Computed values

r²SCAN with HSE06 band edges predicts that a Cd-on-Rb antisite in CsRb₂CdH₅ (#140) has a (+/-) CTL above the VBM of 2.33 eV and a (+/-) CTL below the CBM of 1.46 eV.